Calculated properties

Crystal & Symmetry & Case & Method & Remark & Result \\
\hline
clean Cu(111) surface & - & C atom (bonded to 3 H and O; one of 3 alike) of intact adsorbed SiMe(OMe)3, 1.14 nm⁻² coverage & PBEsol ΔSCF on r²SCAN+rVV10 geometries & its lab check passed, but had no case like this & C 1s binding energy (referenced to the Fermi level, calibrated to one measured line) 286.53 eV \\
gas-phase dissociative ionization e⁻ + FeCpEt(CO)2 → FeCp(CO)2⁺ + C2H5 + 2 e⁻ & - & - & ωB97M-V//ωB97X-D3(BJ) & not checked against measurements & thermochemical threshold at 0 K 8.49 eV \\
O vacancy in the near-interface region of SiO2 on polar-face 4H-SiC & - & 3.5 Å into the amorphous SiO2 from interface 1, the Si face, (0001), of 4H-SiC against SiO2, total charge 0, reaction: Si-Si + a free H atom → Si• + H-Si, or a bridge of H & r²SCAN & one path at one site in one model; not checked against measurements & saddle-point energy relative to the neutral site and a free H atom 0.24 eV \\
amorphous multicomponent oxide with In, Ga and Zn cations in a mole ratio of 2:3:1 & - & O atom (bonded to 1 In and 2 Ga at 1.83 to 2.40 Å), quenched sample no. 4, free of defects & LAK on r²SCAN geometries & such values missed their lab check; a learned potential made the glass & ¹⁷O NMR quadrupolar coupling parameter C_Q 3.94 MHz \\
substitutional C on the O site plus added H near the a-SiO2/a-InGaZnO4 heterointerface (interface model 2) & - & 3.7 Å from interface 1 on the amorphous InGaZnO4 side & TASK & one site in one model; shallow levels aren't counted; the passivant doesn't stay bonded at the defect; includes a wider rearrangement of the stack; its depth differs with its charge & thermodynamically stable charge state with EF at the valence band maximum of amorphous InGaZnO4 7 e; equilibrium charge state at EF = EC in a-InGaZnO4 -1 e \\
β-silicon nitride & P6_3/m & Ag atom occupying a Si lattice site (Ag_{Si}), charge -2, spin 1/2, about Cs symmetry, nucleus: Si with 4 N at 1.65 to 1.76 Å, 3.14 Å from the atom with the most spin, mean of 2 alike & PBEsol on HSE06 geometries & - & atomic spin population (Voronoi partitioning) 0.007 electrons \\
amorphous oxide of In and Ga in the atomic ratio 3:1 & - & O atom (bonded to 3 In and 1 Ga; 2.70 Å from the defect) at interstitial H (charge -1; as a hydroxyl; nearest metals In at 2.4 Å, In at 2.6 Å, In at 2.8 Å, In at 2.8 Å and In at 3.5 Å) & r²SCAN & such values missed their lab check; a learned potential made the glass; it may ionize in a larger cell; metals trap two of the electrons, and in HSE06 such forms are almost never as stable as charge +1; includes a lasting rearrangement of the glass & ¹⁷O NMR quadrupolar coupling parameter C_Q 2.92 MHz; EFG asymmetry parameter η 0.47 \\
reaction HCl* → Cl* + H* on Si-terminated MnP-type RhSi(011) (axes b < a < c) precovered with 8.8 Cl per nm² & - & lateral cell area: 1.58 nm² & harmonic transition-state theory on optB88-vdW//rev-vdW-DF2 & the same calculation in rev-vdW-DF2 missed its lab check on clean surfaces' barriers; the saddle has no imaginary mode on a rigid slab & log10 of the rate constant of the forward reaction in s⁻¹ at 200 °C 7.0; log10 of the rate constant of the forward reaction in s⁻¹ at 300 °C 8.0; log10 of the rate constant of the forward reaction in s⁻¹ at 400 °C 8.7; log10 of the reverse rate constant in s⁻¹ at 300 °C, per site at unit coverages 3.3 \\
reaction Ir(Me-amd)(CO)2* → Ir(CO)2* + Me-amd* on Ir(111) precovered with 11.2 Al per nm² & - & 1.61 nm² cell, Me-amd: N,N'-dimethylacetamidinate & harmonic transition-state theory on r²SCAN+rVV10//rev-vdW-DF2 & the same calculation in rev-vdW-DF2 missed its lab check on clean surfaces' barriers; the surface itself rearranges; the search may have missed a lower arrangement of the layer; may be too fast, as any rise to the separated fragments isn't counted & log10 of the reaction probability per gas-surface collision at 300 °C 0.0 \\
tetragonal stannous oxide & - & H–F complex (H_{i}–F_{O}), charge 0, atom: F with 2 Sn at 2.15 Å and 2 O at 2.78 Å, part of the defect & HSE06 ΔSCF on r²SCAN geometries & such values missed their lab check, which had only other elements & F 1s core-level binding energy shift relative to substitutional F on the O site in charge state +1 -0.90 eV \\
amorphous oxide of In and Zn in the atomic ratio 1:1 & - & O atom (neighbours In at 2.08 Å (which has 5 O), In at 2.12 Å (6 O), In at 2.12 Å (6 O)), quenched structure 5, no defects, broadening of 1 eV, energy axis shifted so the ZnO peak matches experiment & r²SCAN with a full core hole & not checked against measurements; a learned potential made the glass & O K-edge absorption cross section at the 1st of 2 peaks 1.13 Mb; O K-edge XAS peak cross-section (peak 2 of 2) 0.93 Mb \\
Ga segregant at the Ti-terminated Cu(111)/TiN(111) coincidence interface & - & areal solute density 1/0.66 nm⁻², commensurate 4:3 surface cells, θ = 30°, ε(TiN) = -2.4%, -2.4% & GGA-PBEsol & not checked against measurements; an idealized interface, with no sites tried inside the TiN & segregation energy at the most stable site, relative to a substitutional site in bulk Cu (negative = favorable segregation) -0.29 eV \\